Relaxed structures from a DFT study of interstitial H in amorphous In-W oxide (In:W = 5:1)

They can include metastable forms and reference structures, such as a clean host or a free molecule. Learned potentials proposed many of the starting structures, and made any amorphous part.

A periodic cell (In50O105W10), relaxed in r2SCAN:
165
Lattice="13.1703 0 0 0 13.1703 0 0 0 13.1703" pbc="T T T"
O 7.504 0.305 0.147
In 7.537 4.516 0.084
In 0.863 3.978 0.28
O 2.57 13.036 0.329
O 4.264 2.169 0.401
In 2.605 6.747 0.387
O 7.38 10.31 0.509
In 6.054 8.644 0.642
In 3.233 10.892 0.657
O 11.082 5.981 0.79
O 4.532 7.231 0.82
O 5.645 4.479 0.926
O 0.67 5.998 0.894
In 10.443 3.412 0.977
O 10.194 8.86 0.963
In 9.19 6.889 1.199
In 6.268 11.933 1.293
O 12.366 3.695 1.748
O 7.155 7.22 1.72
O 0.365 0.646 1.769
O 1.975 2.962 1.754
O 8.869 4.692 1.797
O 2.18 8.189 1.825
O 1.515 10.654 1.813
O 4.965 10.15 1.863
In 5.42 2.604 2.044
O 10.422 1.679 2.136
O 7.405 2.263 2.243
In 2.773 0.911 2.262
O 11.666 10.878 2.257
O 4.874 0.143 2.38
O 3.323 5.184 2.37
In 5.404 6.056 2.373
O 12.705 8.392 2.37
In 12.381 5.909 2.48
W 11.055 9.262 2.739
In 0.229 12.001 2.873
In 8.783 0.871 3.027
O 10.097 7.47 3.014
In 12.315 1.948 3.072
O 9.258 10.174 3.143
O 7.371 12.393 3.093
W 1.364 8.983 3.179
W 2.344 4.002 3.315
O 3.805 2.473 3.441
In 8.007 3.816 3.579
O 0.929 5.049 3.561
O 5.971 4.309 3.675
O 2.998 9.537 3.941
In 5.021 9.284 4.02
O 2.171 12.955 3.979
O 1.015 2.558 4.132
O 5.172 7.204 4.088
O 12.53 0.133 4.256
O 0.661 10.453 4.251
In 5.571 12.953 4.342
O 1.069 7.726 4.432
O 6.899 10.025 4.42
W 8.396 11.076 4.436
O 9.595 12.615 4.379
O 11.842 5.708 4.461
O 11.329 9.236 4.498
O 8.488 2.055 4.777
O 11.456 2.764 4.817
In 9.993 6.492 4.803
O 3.031 4.289 5.05
O 8.954 4.789 5.105
In 4.913 3.304 5.204
In 2.541 11.189 5.233
O 4.622 11.348 5.256
In 12.929 4.139 5.449
In 1.069 0.959 5.521
O 5.704 1.471 5.533
O 7.128 12.263 5.831
In 11.129 12.997 5.803
O 9.174 10.537 5.909
In 9.851 3.118 6.143
In 5.204 6.711 6.108
O 9.72 7.757 6.311
O 5.093 8.853 6.337
In 7.567 1.107 6.55
In 1.122 7.699 6.522
In 10.871 9.445 6.59
O 1.231 3.045 6.806
O 4.956 4.626 6.838
O 2.062 9.616 6.756
O 11.796 11.277 6.785
O 1.829 12.445 6.797
O 12.653 0.731 6.882
O 0.514 5.722 6.881
O 3.134 6.852 6.896
In 5.999 10.715 6.895
O 7.074 6.376 7.005
O 9.723 0.897 7.065
In 2.57 4.766 7.15
O 11.542 3.823 7.268
O 8.095 3.037 7.382
O 12.677 8.727 7.631
In 0.447 10.792 7.561
In 8.498 7.556 7.934
In 6.84 4.535 7.996
In 3.716 8.774 7.979
O 7.519 9.651 7.991
O 3.853 1.292 8.211
In 12.915 2.233 8.165
O 6.496 0.516 8.384
In 12.177 5.409 8.411
O 10 9.29 8.618
O 4.656 10.573 8.624
O 10.344 6.473 8.802
In 2.462 12.867 8.815
O 8.835 11.891 8.856
In 9.919 0.548 9.081
O 5.801 3.047 9.133
O 5.281 7.462 9.139
W 5.256 1.387 9.337
O 2.592 4.697 9.253
O 1.21 1.237 9.38
O 1.395 11.113 9.375
O 2.432 8.138 9.469
In 11.585 8.219 9.543
W 8.444 10.298 9.495
O 11.368 1.949 9.712
O 13.087 3.768 9.672
O 7.479 5.641 9.732
O 13.061 6.672 9.784
O 11.33 12.317 9.864
O 8.032 8.033 10.024
In 2.019 2.93 10.211
O 4.055 12.867 10.246
In 1.897 6.311 10.345
W 6.279 7.033 10.512
O 7.017 10.713 10.512
In 9.384 6.241 10.697
In 4.917 10.931 10.742
O 8.79 1.03 10.758
O 10.248 4.224 10.826
In 1.588 9.507 10.775
O 3.906 2.334 10.877
O 12.529 9.758 10.859
W 11.722 3.281 11.041
O 9.742 10.284 10.954
O 6.125 0.877 11.075
O 5.357 5.719 11.337
W 11.744 11.38 11.291
O 10.896 7.522 11.426
O 5.971 8.389 11.692
O 3.221 10.143 11.847
O 0.065 12.191 11.86
W 7.674 1.542 12.044
O 0.995 2.43 12.021
O 6.591 3.119 11.971
O 12.622 4.665 11.954
O 1.295 7.643 11.983
In 4.169 0.598 12.236
O 2.609 4.982 12.223
In 4.531 3.917 12.252
O 11.508 2.238 12.485
O 8.283 6.252 12.457
In 12.466 6.745 12.493
O 10.763 11.695 12.762
O 4.986 11.877 12.78
In 0.658 0.654 12.933
O 8.828 2.766 12.885
In 9.241 10.245 12.983

A periodic cell (HIn50O105W10, charge +1), relaxed in r2SCAN:
166
Lattice="13.1703 0 0 0 13.1703 0 0 0 13.1703" pbc="T T T"
O 5.822 1.619 0.049
O 7.863 13.062 0.002
In 7.458 4.534 0.176
In 0.827 3.99 0.281
O 2.712 0.069 0.391
In 2.556 6.781 0.397
O 7.375 10.173 0.524
In 6.024 8.551 0.613
O 4.538 7.095 0.744
In 3.249 10.87 0.7
O 11.098 6.022 0.832
O 5.489 4.271 0.886
O 0.672 6 0.948
O 10.192 8.889 0.939
In 10.384 3.347 1.023
In 9.194 6.902 1.163
In 6.312 11.842 1.283
O 2.198 2.991 1.551
O 7.108 7.053 1.641
O 12.356 3.675 1.74
O 2.247 8.367 1.706
O 0.38 0.603 1.77
O 8.876 4.659 1.805
O 1.518 10.758 1.822
O 4.976 10.088 1.859
In 5.501 2.332 1.976
O 10.473 1.629 2.173
O 12.719 8.446 2.34
O 11.616 10.912 2.268
O 4.842 0.14 2.386
O 7.457 2.196 2.417
O 3.23 5.273 2.402
In 5.35 5.978 2.381
In 2.615 0.897 2.465
In 12.394 5.868 2.496
W 11.037 9.272 2.713
In 0.171 11.979 2.922
O 10.025 7.512 2.99
In 8.857 0.806 3.076
In 12.37 1.947 3.079
W 1.361 8.987 3.136
O 9.246 10.181 3.129
O 7.378 12.369 3.071
O 3.926 2.509 3.331
W 2.393 3.938 3.266
In 8.048 3.8 3.63
O 0.853 4.776 3.621
O 6.051 4.391 3.694
O 1.317 2.242 3.858
O 2.987 9.565 3.931
In 5.001 9.264 4.013
O 5.143 7.19 4.065
O 2.14 12.833 4.081
O 0.625 10.371 4.231
O 12.512 0.145 4.295
O 1.162 7.641 4.323
In 5.591 12.926 4.337
O 6.882 9.997 4.404
O 9.603 12.567 4.447
O 11.897 5.879 4.486
O 11.314 9.208 4.474
W 8.382 11.035 4.454
O 8.645 2.042 4.811
O 11.589 2.843 4.808
In 9.981 6.533 4.768
O 3.06 4.214 4.997
In 4.983 3.321 5.147
O 9.049 4.779 5.109
In 2.548 11.139 5.29
O 4.628 11.36 5.293
O 5.79 1.492 5.457
In 12.895 4.286 5.515
In 1.064 0.941 5.557
O 7.153 12.24 5.8
O 9.15 10.453 5.911
In 11.128 12.99 5.871
In 5.202 6.716 6.091
In 9.913 3.122 6.176
O 9.739 7.743 6.318
O 5.065 8.855 6.316
In 1.105 7.678 6.438
In 7.643 1.098 6.489
In 10.89 9.426 6.571
O 1.206 3.048 6.686
O 4.945 4.616 6.814
O 2.03 9.576 6.751
O 11.795 11.259 6.796
O 1.791 12.394 6.841
O 12.658 0.751 6.92
O 0.518 5.736 6.938
O 3.119 6.829 6.865
In 5.98 10.711 6.906
O 7.07 6.37 7.007
O 9.76 0.933 7.133
In 2.597 4.739 7.14
O 11.548 3.855 7.304
O 8.092 3.041 7.365
O 12.669 8.703 7.616
In 0.431 10.759 7.597
In 8.481 7.602 7.898
In 6.813 4.513 7.97
In 3.677 8.768 7.96
O 7.516 9.674 7.998
O 6.524 0.402 8.231
O 3.862 1.167 8.173
In 12.942 2.268 8.183
In 12.145 5.436 8.475
O 9.973 9.31 8.618
O 4.622 10.562 8.63
O 10.297 6.494 8.812
O 8.841 11.962 8.838
In 2.441 12.841 8.843
O 5.312 7.562 8.997
O 5.745 2.935 9.072
In 9.87 0.636 9.182
W 5.324 1.23 9.228
O 2.602 4.668 9.25
O 1.261 1.283 9.374
O 1.379 11.091 9.405
O 2.477 8.128 9.522
W 8.46 10.376 9.479
In 11.541 8.238 9.563
O 13.091 3.804 9.685
O 11.398 1.967 9.751
O 7.337 5.553 9.803
O 13.041 6.715 9.811
O 11.313 12.379 9.917
O 7.984 7.968 10.008
O 4.085 12.864 10.242
In 1.978 2.962 10.308
In 1.877 6.302 10.34
W 6.215 7.131 10.422
O 7.016 10.758 10.48
In 9.326 6.239 10.693
O 8.709 1.142 10.833
H 6.919 4.046 10.815
O 10.236 4.258 10.757
In 1.568 9.485 10.803
In 4.906 10.843 10.756
O 6.168 0.842 10.927
O 12.508 9.777 10.851
O 9.707 10.321 10.949
W 11.69 3.308 11.075
O 3.773 2.389 11.229
O 5.145 5.904 11.208
W 11.797 11.423 11.307
O 10.843 7.525 11.433
O 6.643 3.533 11.605
O 5.874 8.484 11.611
O 3.175 10.174 11.874
O 0.137 12.205 11.865
O 0.717 2.439 11.989
O 12.573 4.708 11.975
O 1.243 7.65 12.003
In 4.537 4.124 12.115
In 4.287 0.557 12.226
W 7.564 1.358 12.208
O 2.531 5.011 12.179
O 11.264 2.323 12.509
O 8.281 6.209 12.477
In 12.431 6.786 12.513
O 10.818 11.684 12.777
O 5.006 11.802 12.794
In 0.777 0.649 12.952
In 9.228 10.315 12.985
O 8.533 2.65 13.088

A periodic cell (HIn50O105W10, charge +1), relaxed in HSE06:
166
Lattice="13.1703 0 0 0 13.1703 0 0 0 13.1703" pbc="T T T"
O 5.811 1.622 0.043
In 7.482 4.532 0.172
In 0.818 3.988 0.267
O 2.714 0.103 0.398
In 2.552 6.79 0.384
O 7.363 10.176 0.526
In 6.034 8.531 0.629
In 3.259 10.876 0.689
O 4.521 7.097 0.781
O 5.521 4.268 0.881
O 11.149 6.129 0.864
In 10.352 3.224 1.025
O 0.694 5.973 0.95
O 10.18 8.904 0.964
In 9.219 6.896 1.182
In 6.297 11.828 1.288
O 2.156 3.001 1.567
O 7.118 7.016 1.615
O 12.318 3.647 1.72
O 2.207 8.329 1.734
O 0.382 0.592 1.78
O 8.923 4.619 1.784
O 4.968 10.075 1.834
O 1.544 10.761 1.821
In 5.532 2.317 1.971
O 10.488 1.548 2.191
O 11.59 10.932 2.29
O 4.859 0.12 2.399
O 7.478 2.189 2.429
In 5.362 5.969 2.388
O 12.721 8.519 2.363
In 2.627 0.884 2.479
O 3.271 5.233 2.456
In 12.402 5.785 2.479
W 11.034 9.291 2.724
In 0.166 11.972 2.915
O 9.984 7.557 3.013
In 8.856 0.791 3.111
In 12.377 1.935 3.091
W 1.359 8.998 3.145
O 9.237 10.214 3.134
O 7.38 12.372 3.067
O 3.939 2.495 3.289
W 2.399 3.913 3.269
In 8.065 3.806 3.618
O 0.871 4.754 3.626
O 6.073 4.382 3.686
O 1.325 2.218 3.866
O 2.994 9.578 3.925
In 4.992 9.248 4.018
O 5.178 7.188 4.073
O 2.146 12.834 4.088
O 0.641 10.394 4.229
O 12.508 0.132 4.299
O 1.159 7.681 4.344
In 5.593 12.912 4.348
O 11.897 5.859 4.448
O 6.853 10.023 4.373
O 11.294 9.232 4.478
W 8.365 11.033 4.457
O 9.575 12.565 4.502
O 8.664 2.057 4.811
O 11.597 2.853 4.8
In 10.008 6.551 4.764
O 3.064 4.146 5.006
In 5 3.321 5.131
O 9.075 4.795 5.072
In 2.552 11.143 5.29
O 4.621 11.374 5.322
O 5.814 1.498 5.424
In 1.049 0.924 5.545
In 12.89 4.293 5.514
O 7.146 12.233 5.807
O 9.116 10.398 5.889
In 11.13 12.992 5.885
In 5.213 6.718 6.098
In 9.913 3.147 6.165
O 9.802 7.712 6.349
O 5.064 8.85 6.324
In 7.655 1.106 6.473
In 1.112 7.69 6.452
In 10.884 9.442 6.579
O 1.185 3.083 6.689
O 4.968 4.625 6.785
O 2.037 9.577 6.76
O 11.792 11.268 6.813
O 1.773 12.391 6.837
O 12.655 0.783 6.904
O 0.502 5.76 6.919
O 3.121 6.821 6.866
In 5.977 10.702 6.91
O 7.07 6.384 7.031
In 2.581 4.745 7.127
O 9.75 0.924 7.151
O 8.085 3.06 7.329
O 11.541 3.873 7.292
O 12.671 8.728 7.614
In 0.434 10.757 7.594
In 8.498 7.607 7.889
In 6.815 4.515 7.963
In 3.683 8.771 7.966
O 7.52 9.675 8
O 3.877 1.138 8.146
O 6.536 0.427 8.223
In 12.939 2.289 8.172
In 12.147 5.447 8.463
O 9.969 9.313 8.629
O 4.623 10.565 8.626
O 10.314 6.495 8.823
In 2.418 12.866 8.828
O 8.822 11.948 8.894
O 5.719 2.931 9.049
O 5.304 7.578 9.033
In 9.863 0.634 9.191
W 5.324 1.23 9.203
O 2.56 4.678 9.236
O 1.277 1.326 9.344
O 1.377 11.109 9.398
O 2.479 8.142 9.524
W 8.441 10.358 9.496
In 11.547 8.242 9.557
O 11.392 1.974 9.742
O 13.067 3.809 9.686
O 7.338 5.532 9.806
O 13.06 6.729 9.77
O 7.99 7.937 9.986
O 11.283 12.382 9.958
O 4.065 12.895 10.233
In 1.971 2.982 10.314
In 1.875 6.318 10.327
W 6.227 7.097 10.418
O 6.98 10.715 10.468
O 10.241 4.257 10.741
In 9.345 6.25 10.692
In 4.881 10.905 10.733
O 8.672 1.163 10.807
H 6.92 4.032 10.819
In 1.575 9.498 10.791
O 6.138 0.865 10.91
O 12.513 9.802 10.851
O 9.666 10.287 10.966
W 11.68 3.314 11.062
O 5.151 5.872 11.18
O 3.74 2.42 11.27
W 11.797 11.43 11.327
O 10.879 7.516 11.414
O 6.65 3.526 11.61
O 5.952 8.385 11.658
O 3.178 10.193 11.859
O 0.109 12.24 11.884
O 0.715 2.438 11.992
O 12.555 4.706 11.976
O 1.241 7.654 11.997
In 4.542 4.133 12.132
In 4.275 0.583 12.223
W 7.541 1.365 12.183
O 2.539 5.033 12.173
O 11.252 2.321 12.48
O 8.356 6.171 12.493
In 12.444 6.789 12.518
O 10.807 11.651 12.779
O 4.989 11.828 12.791
In 0.783 0.665 12.973
In 9.215 10.293 12.994
O 8.517 2.629 13.083
O 7.831 13.072 13.121

A periodic cell (In50O105W10), relaxed in HSE06:
165
Lattice="13.1703 0 0 0 13.1703 0 0 0 13.1703" pbc="T T T"
O 7.45 0.317 0.111
In 7.572 4.509 0.084
O 4.355 2.184 0.347
In 0.887 3.958 0.257
In 2.605 6.747 0.37
O 2.591 13.068 0.356
O 7.364 10.311 0.511
In 6.056 8.622 0.654
In 3.235 10.911 0.658
O 11.152 6.112 0.849
O 4.516 7.217 0.85
O 5.684 4.481 0.92
O 0.713 5.946 0.914
In 10.424 3.258 0.986
O 10.181 8.893 0.98
In 9.216 6.894 1.209
In 6.247 11.919 1.298
O 2.014 2.95 1.717
O 12.343 3.652 1.717
O 7.16 7.183 1.692
O 0.353 0.607 1.776
O 8.938 4.647 1.772
O 2.144 8.175 1.816
O 4.955 10.133 1.833
O 1.527 10.657 1.815
In 5.445 2.605 2.017
O 10.445 1.588 2.181
In 2.75 0.879 2.335
O 7.416 2.244 2.273
O 11.617 10.91 2.28
O 4.845 0.087 2.402
In 5.408 6.044 2.378
O 12.702 8.475 2.393
O 3.331 5.133 2.455
In 12.418 5.802 2.47
W 11.043 9.283 2.748
In 0.205 11.973 2.884
O 10.01 7.554 3.036
In 8.779 0.85 3.067
In 12.349 1.927 3.089
O 9.237 10.221 3.147
O 7.36 12.398 3.097
W 1.361 8.982 3.168
W 2.36 3.915 3.33
O 3.86 2.451 3.408
In 8.033 3.821 3.559
O 0.91 4.908 3.635
O 6.008 4.313 3.665
O 3 9.542 3.924
O 1.149 2.376 4.035
In 5.008 9.271 4.022
O 2.15 12.891 3.996
O 5.199 7.204 4.091
O 0.663 10.436 4.249
O 12.505 0.11 4.272
O 11.844 5.777 4.428
O 1.096 7.726 4.416
O 6.865 10.045 4.401
W 8.371 11.072 4.448
O 9.555 12.614 4.446
In 5.566 12.937 4.355
O 11.296 9.263 4.501
O 8.531 2.076 4.778
O 11.516 2.825 4.795
In 9.993 6.535 4.784
O 3.04 4.184 5.07
O 9.001 4.804 5.052
In 4.959 3.314 5.189
In 2.539 11.166 5.24
O 4.609 11.357 5.291
In 1.035 0.909 5.515
O 5.746 1.481 5.493
In 12.894 4.232 5.475
O 7.117 12.256 5.848
In 11.116 12.98 5.83
O 9.139 10.48 5.894
In 9.862 3.145 6.119
In 5.221 6.718 6.11
O 5.085 8.848 6.348
O 9.781 7.726 6.352
In 7.58 1.117 6.542
In 1.12 7.72 6.503
In 10.867 9.456 6.601
O 1.158 3.115 6.752
O 4.995 4.65 6.799
O 2.061 9.611 6.768
O 11.794 11.279 6.808
O 1.804 12.43 6.802
O 12.63 0.766 6.872
O 0.487 5.774 6.887
O 3.126 6.846 6.886
In 5.988 10.708 6.906
O 7.085 6.399 7.023
O 9.715 0.895 7.088
In 2.543 4.781 7.123
O 8.094 3.062 7.338
O 11.512 3.869 7.264
O 12.679 8.749 7.629
In 0.446 10.782 7.574
In 8.511 7.575 7.934
In 6.854 4.547 7.986
In 3.715 8.77 7.986
O 7.526 9.664 8.002
In 12.897 2.276 8.138
O 3.844 1.286 8.192
O 6.478 0.563 8.373
In 12.164 5.437 8.418
O 9.998 9.3 8.636
O 4.655 10.562 8.628
O 10.348 6.488 8.822
In 2.433 12.891 8.809
O 8.824 11.887 8.906
In 9.918 0.552 9.097
O 5.763 3.068 9.091
O 2.541 4.703 9.224
O 5.278 7.473 9.16
O 1.213 1.292 9.321
W 5.233 1.416 9.315
O 1.393 11.126 9.376
O 2.452 8.152 9.495
W 8.431 10.296 9.516
In 11.586 8.233 9.551
O 11.358 1.971 9.699
O 13.058 3.786 9.669
O 7.48 5.64 9.738
O 13.075 6.7 9.753
O 11.308 12.326 9.901
O 8.031 8.025 10.016
In 2.01 2.947 10.213
O 4.03 12.89 10.236
In 1.89 6.323 10.325
W 6.285 7.018 10.504
O 6.99 10.69 10.505
In 9.392 6.263 10.701
In 4.893 10.971 10.727
O 8.769 1.036 10.751
O 10.247 4.234 10.82
In 1.59 9.518 10.776
O 3.896 2.348 10.854
O 12.531 9.784 10.868
O 6.106 0.909 11.041
W 11.706 3.295 11.03
O 9.716 10.275 10.977
O 5.362 5.708 11.31
W 11.736 11.391 11.311
O 10.933 7.506 11.417
O 6.018 8.325 11.724
O 3.205 10.175 11.845
O 6.623 3.145 11.936
O 0.037 12.219 11.876
W 7.647 1.543 12.02
O 0.998 2.407 12.017
O 12.615 4.658 11.961
O 1.29 7.626 11.983
In 4.171 0.61 12.229
In 4.56 3.921 12.23
O 2.629 4.982 12.206
O 11.489 2.241 12.454
O 8.352 6.221 12.479
In 12.483 6.744 12.514
O 10.751 11.691 12.767
O 4.975 11.893 12.769
O 8.811 2.73 12.891
In 0.689 0.647 12.96
In 9.225 10.258 13.002

A periodic cell (HIn50O105W10, charge -1), relaxed in r2SCAN:
166
Lattice="13.1703 0 0 0 13.1703 0 0 0 13.1703" pbc="T T T"
In 0.794 3.975 0.239
O 4.101 2.267 0.26
O 6.465 0.692 0.404
In 2.578 6.738 0.406
O 2.676 13.049 0.448
In 6.015 8.646 0.631
O 7.333 10.293 0.599
In 3.169 10.865 0.675
O 11.091 6.107 0.817
O 4.533 7.172 0.766
O 0.658 5.977 0.922
In 10.343 3.287 1
O 5.656 4.357 1.006
O 10.091 8.979 0.963
In 9.146 6.913 1.119
In 6.183 11.9 1.356
O 0.328 0.599 1.745
O 1.968 3.003 1.655
O 12.291 3.682 1.718
O 8.825 4.615 1.652
O 7.126 7.207 1.677
O 2.164 8.277 1.746
In 5.467 2.226 1.778
O 1.431 10.675 1.811
O 4.899 10.13 1.9
O 10.415 1.614 2.196
O 3.224 5.276 2.345
O 12.651 8.449 2.339
O 11.556 10.926 2.338
In 5.413 6.026 2.358
O 4.734 0.118 2.513
In 2.634 0.922 2.459
O 7.347 2.273 2.487
In 12.372 5.862 2.477
W 10.978 9.27 2.71
In 0.159 11.977 2.913
O 9.969 7.506 2.962
In 8.763 0.883 3.137
In 12.367 1.951 3.063
W 1.311 8.978 3.147
O 7.319 12.411 3.147
W 2.392 3.962 3.243
O 9.186 10.196 3.19
O 3.945 2.598 3.293
In 7.984 3.905 3.589
O 0.842 4.793 3.631
O 1.312 2.225 3.909
O 6.095 4.675 3.94
O 2.933 9.548 3.934
O 5.071 7.269 4.005
In 4.969 9.326 4.012
O 2.087 12.806 4.044
O 12.491 0.148 4.28
O 0.575 10.377 4.25
O 1.076 7.651 4.351
O 9.565 12.619 4.441
In 5.544 12.971 4.433
O 11.878 5.883 4.469
O 11.239 9.159 4.487
O 6.847 10.043 4.503
W 8.349 11.088 4.489
O 8.538 2.106 4.843
O 11.579 2.837 4.794
In 9.992 6.605 4.779
O 3.038 4.248 5.001
O 9.105 4.809 5.022
In 4.979 3.361 5.103
In 2.508 11.138 5.277
O 4.589 11.346 5.312
In 12.892 4.287 5.493
In 1.049 0.931 5.556
O 5.71 1.526 5.563
In 11.11 12.996 5.839
O 7.101 12.297 5.889
In 5.202 6.682 5.987
O 9.146 10.55 5.954
In 9.887 3.149 6.135
O 9.674 7.783 6.338
O 5.074 8.829 6.322
In 1.093 7.689 6.456
In 7.575 1.161 6.593
In 10.855 9.453 6.585
O 1.189 3.059 6.689
O 4.922 4.635 6.815
O 3.108 6.839 6.816
O 2.025 9.587 6.755
O 11.795 11.274 6.792
O 1.819 12.421 6.846
O 12.636 0.735 6.918
O 0.495 5.743 6.927
In 5.981 10.685 6.917
O 7.049 6.396 6.971
O 9.742 0.94 7.085
In 2.605 4.75 7.105
O 11.535 3.846 7.282
O 8.109 3.114 7.366
O 12.657 8.72 7.611
In 0.436 10.787 7.593
In 8.416 7.626 7.925
In 3.696 8.728 7.94
In 6.806 4.568 7.972
O 7.497 9.666 8.023
O 3.939 1.22 8.207
In 12.952 2.266 8.16
O 6.578 0.571 8.448
In 12.14 5.422 8.455
O 9.987 9.314 8.634
O 4.589 10.551 8.634
O 10.302 6.488 8.791
O 8.874 11.896 8.829
In 2.535 12.83 8.85
In 9.946 0.545 9.091
O 5.798 3.088 9.117
O 5.275 7.525 9.073
O 2.564 4.664 9.208
O 1.284 1.254 9.313
W 5.297 1.419 9.369
O 2.438 8.07 9.449
O 1.415 11.089 9.385
In 11.547 8.22 9.533
W 8.458 10.343 9.54
O 11.405 1.948 9.722
O 13.079 3.789 9.68
O 7.37 5.67 9.752
O 13.035 6.689 9.805
O 11.351 12.346 9.945
O 7.997 8.052 10.037
In 2.028 2.92 10.248
In 1.869 6.26 10.334
O 4.135 12.868 10.306
W 6.205 7.09 10.484
O 7.003 10.804 10.495
O 8.743 1.095 10.644
O 10.201 4.244 10.739
In 9.324 6.281 10.672
In 1.602 9.435 10.748
O 3.947 2.351 10.829
O 12.582 9.718 10.811
In 4.888 10.843 10.767
W 11.658 3.297 11.033
O 9.689 10.324 10.995
O 6.229 1.012 11.13
O 5.17 5.862 11.299
W 11.947 11.381 11.293
O 10.862 7.523 11.414
O 5.906 8.485 11.644
H 6.433 3.646 11.768
O 0.292 12.198 11.77
O 3.163 10.091 11.868
O 0.817 2.403 11.971
O 12.543 4.684 11.955
O 1.274 7.598 11.983
W 7.846 0.961 12.206
In 4.487 3.985 12.23
O 2.531 4.953 12.175
In 4.364 0.559 12.318
O 8.24 6.198 12.432
O 11.282 2.307 12.482
In 12.444 6.779 12.493
O 11.098 11.513 12.828
O 4.944 11.725 12.784
O 8.648 12.68 12.824
In 0.844 0.622 12.952
O 8.52 2.474 12.981
In 9.198 10.526 13.035
In 7.447 4.421 13.119

A periodic cell (HIn50O105W10, charge -1), relaxed in HSE06:
166
Lattice="13.1703 0 0 0 13.1703 0 0 0 13.1703" pbc="T T T"
In 0.818 3.989 0.217
O 4.155 2.287 0.252
O 6.474 0.664 0.387
In 2.581 6.748 0.403
O 2.715 13.088 0.514
In 6.032 8.635 0.642
O 7.322 10.304 0.599
In 3.178 10.89 0.676
O 11.133 6.197 0.848
O 4.522 7.183 0.804
O 0.674 5.959 0.922
In 10.335 3.187 0.994
O 5.693 4.365 1
O 10.09 9.013 0.98
In 9.175 6.93 1.126
In 6.176 11.892 1.365
O 8.876 4.569 1.636
O 1.957 2.998 1.656
O 12.276 3.651 1.694
O 7.143 7.183 1.654
O 0.316 0.586 1.772
In 5.492 2.232 1.782
O 2.127 8.239 1.782
O 1.46 10.681 1.821
O 4.894 10.124 1.886
O 10.426 1.556 2.214
O 11.525 10.969 2.332
O 3.246 5.238 2.377
In 5.429 6.019 2.358
O 12.656 8.547 2.362
O 4.764 0.114 2.539
In 2.673 0.898 2.522
O 7.371 2.251 2.482
In 12.381 5.768 2.453
W 10.977 9.311 2.72
In 0.15 11.97 2.916
O 9.948 7.566 2.974
In 12.372 1.939 3.076
In 8.77 0.863 3.165
W 2.399 3.934 3.242
W 1.304 8.992 3.158
O 9.171 10.232 3.191
O 7.323 12.415 3.154
O 3.954 2.582 3.28
In 8.003 3.889 3.566
O 0.859 4.764 3.639
O 1.33 2.198 3.912
O 6.111 4.632 3.9
O 2.936 9.557 3.94
O 5.116 7.257 4.017
In 4.957 9.306 4.002
O 2.09 12.803 4.078
O 12.484 0.14 4.292
O 0.591 10.402 4.255
O 11.875 5.863 4.421
O 1.061 7.695 4.373
O 11.222 9.22 4.486
O 6.814 10.067 4.469
W 8.326 11.084 4.494
O 9.541 12.609 4.493
In 5.559 12.963 4.455
In 10.009 6.608 4.749
O 8.559 2.107 4.844
O 11.585 2.849 4.784
O 3.044 4.201 5.001
O 9.12 4.816 4.978
In 4.994 3.366 5.097
In 2.51 11.134 5.294
O 4.578 11.368 5.344
O 5.736 1.538 5.543
In 12.882 4.299 5.49
In 1.028 0.916 5.551
O 9.104 10.492 5.935
O 7.094 12.29 5.902
In 11.104 12.999 5.854
In 5.201 6.694 6.004
In 9.882 3.172 6.12
O 9.748 7.739 6.347
O 5.051 8.828 6.321
In 1.082 7.703 6.469
In 7.585 1.166 6.597
In 10.841 9.468 6.595
O 1.163 3.094 6.688
O 4.931 4.652 6.793
O 3.091 6.835 6.816
O 2.011 9.589 6.776
O 11.78 11.285 6.81
O 12.627 0.767 6.905
O 0.467 5.768 6.909
In 5.954 10.683 6.923
O 1.795 12.414 6.86
O 7.045 6.403 6.984
O 9.73 0.919 7.117
In 2.586 4.758 7.086
O 8.1 3.131 7.33
O 11.519 3.868 7.267
O 12.646 8.746 7.618
In 0.423 10.787 7.596
In 8.426 7.646 7.882
In 3.688 8.725 7.941
In 6.808 4.572 7.966
O 7.467 9.648 7.995
In 12.931 2.294 8.147
O 3.923 1.227 8.225
O 6.547 0.593 8.441
In 12.129 5.44 8.44
O 9.959 9.306 8.632
O 4.535 10.563 8.618
O 10.305 6.487 8.8
In 2.494 12.855 8.85
O 8.866 11.864 8.908
In 9.958 0.501 9.111
O 5.784 3.09 9.092
O 5.246 7.529 9.092
O 2.517 4.667 9.191
O 1.27 1.293 9.287
W 5.284 1.436 9.369
O 1.347 11.124 9.414
O 2.443 8.068 9.453
In 11.532 8.229 9.527
W 8.385 10.305 9.554
O 11.39 1.948 9.719
O 13.037 3.8 9.672
O 7.354 5.634 9.772
O 13.044 6.709 9.764
O 11.408 12.316 9.948
O 7.965 8.009 9.976
In 2.044 2.92 10.231
In 1.855 6.261 10.324
O 4.088 12.904 10.317
O 6.89 10.774 10.422
W 6.196 7.053 10.467
O 8.728 1.073 10.634
O 10.193 4.244 10.729
In 9.319 6.3 10.659
In 1.618 9.421 10.739
In 4.819 10.91 10.737
O 3.957 2.379 10.826
O 12.616 9.732 10.831
W 11.64 3.31 11.012
O 9.483 10.167 11.028
O 6.224 1.013 11.12
O 5.157 5.829 11.268
W 12.12 11.433 11.28
O 10.889 7.508 11.393
O 5.978 8.38 11.686
H 6.473 3.658 11.773
O 0.402 12.287 11.822
O 3.149 10.114 11.861
O 0.88 2.421 11.976
O 12.533 4.679 11.953
O 1.275 7.586 11.98
W 7.848 0.938 12.193
In 4.507 3.997 12.233
O 2.55 4.976 12.181
In 4.391 0.577 12.333
O 11.294 2.31 12.454
O 8.323 6.167 12.452
In 12.449 6.775 12.493
O 11.129 11.469 12.705
O 4.922 11.741 12.782
O 8.665 12.673 12.8
In 0.914 0.701 13.027
O 8.523 2.435 12.966
In 9.196 10.524 13.042
In 7.481 4.421 13.12
